With r2SCAN meta-GGA, we obtain for V substituting for Si in 3C-SiC (F-43m) (12.5% V) a lattice parameter a of 4.388 Å, a mean dopant–neighbour distance over the 4 closest atoms of 1.954 Å and a ΔV/V (per-atom volumes) of 2.198 %.